Calculated properties

Calculations on an O atom (bonded to 2 In and 1 Ga at 1.80 to 2.39 Å) in am-InGaZnO4 (defect-free, quenched sample 3) with HSE06 on r²SCAN geometries (remark: such values missed their lab check; a learned potential made the glass) yield a quadrupole coupling C_Q of ¹⁷O of 4.57 MHz.